| compound | case | method | average Bader charge on added F atoms coordinated to 2 Zr [e] | average F–Zr distance for added F with 2 bonded Zr neighbours [Å] |
|---|---|---|---|---|
| restructured bare (001) surface of monoclinic ZrO₂ following exchange of 2.8 oxygen atoms per nm² for 2 F apiece | A = 1.07 nm² per surface cell | r²SCAN+rVV10 | -0.77 | 2.148 |